First-principles data

Fm-3m ZrC(100) on I4/mmm Ba2PbO4(001)
functional: r²SCAN+rVV10
remark: this method failed a lab check: work of separation
work of separation W$_{sep}$: 0.99 J/m²

WS2 on ZrS2
functional: r²SCAN+rVV10 with HSE06 band edges
barrier height for electrons going from ZrS$_{2}$ to WS$_{2}$: 1.185 eV

ZnSiAs$_{2}$(100) on top of ZnGeP$_{2}$(100), fit 3
functional: r²SCAN+rVV10
remark: not checked against measurements
barrier height for holes going from ZnSiAs$_{2}$ to ZnGeP$_{2}$: 0.21 eV
barrier height for electrons going from ZnGeP$_{2}$ to ZnSiAs$_{2}$: 0.14 eV

Si→Sb substitution at the NiSi$_{2}$/Si(111) interface (type A), 1.95×10¹⁴ per cm²
functional: r2SCAN meta-GGA
remark: a nearly equal site gives another shift; a lone dopant may differ; an idealized interface; this method failed its lab check
relative energy (Si site in bulk-like NiSi$_{2}$ vs. main interface site): 1.34 eV

substitutional Ni on the Co site at the CoSi$_{2}$(001)/Si(001) interface (7-fold model), 1.69×10¹⁴ per cm²
functional: HSE06 hybrid DFT
remark: an idealized interface; the same calculation in r2SCAN failed its lab check
dopant-induced shift of the electron Schottky barrier: -0.02 eV

Ti(0001)/TiB(210) interface
functional: r²SCAN+rVV10
work of separation W$_{sep}$: 4.49 J/m²
W$_{adh}$ (upper limit 2 × metal surface energy): 4.49 J/m²
contact angle: 30 °
interfacial distance: 1.77 angstrom

hexagonal C(0001)/TiS$_{3}$(001)
functional: r²SCAN+rVV10
remark: this method failed a lab check: work of separation
work of separation W$_{sep}$: 0.34 J/m²

Ti2Ga on c-BN(110)
functional: r2SCAN meta-GGA
energy per unit interface area: 2.27 J/m²

β-Ga1.75Al0.25O3/β-Al1.25In0.25Ga0.5O3 interface, coherently strained to (010)-oriented β-Ga1.75Al0.25O3
functional: a dielectric-dependent hybrid+SOC
remark: this method failed a lab check: barrier for holes
barrier height for holes going from β-Ga1.75Al0.25O3 to β-Al1.25In0.25Ga0.5O3: 0.161 eV

TaSi2 on Si(001), with segregated Be
functional: r²SCAN with HSE06 band edges
remark: this method failed its lab check
Schottky barrier Φ$_{n}$: 0.50 eV
Schottky barrier Φ$_{p}$: 0.61 eV

c-BN(001) contacted by Ta$_{2}$B
functional: r2SCAN meta-GGA
energy per unit interface area: 3.41 J/m²

Sr$_{4}$P$_{2}$O(001) on top of Ag$_{3}$PS$_{4}$(100)
functional: r²SCAN+rVV10 with HSE06 band edges
barrier height for holes going from Sr$_{4}$P$_{2}$O to Ag$_{3}$PS$_{4}$: 1.71 eV
barrier height for electrons going from Ag$_{3}$PS$_{4}$ to Sr$_{4}$P$_{2}$O: 1.32 eV

Ti(10$\bar{1}$0)/MoC(10$\bar{1}$0)
functional: r²SCAN+rVV10
work of separation W$_{sep}$: 6.09 J/m²
minimum interfacial distance: 1.98 angstrom
work function of Ti minus that of MoC: -1.38 eV

P63/mmc Ho(0001) on P6/mmm TaB2(0001)
functional: r²SCAN+rVV10
work of separation W$_{sep}$: 4.63 J/m²
minimum interfacial distance: 2.57 angstrom
work function of Ho minus that of TaB$_{2}$: -2.91 eV

film of largely disordered BaNi on a-HfSiO$_{4}$, with 4.5 O/nm² at the interface
functional: r2SCAN meta-GGA
remark: a learned potential made the glass
vacuum work function of the electrode cleaved from the insulator: 2.342 eV

tetragonal HfO$_{2}$(100)/cubic CdS(110)
functional: r²SCAN+rVV10
work of separation W$_{sep}$: 0.74 J/m²
minimum interfacial distance: 2.20 angstrom
dipole potential step across the interface: -1.11 eV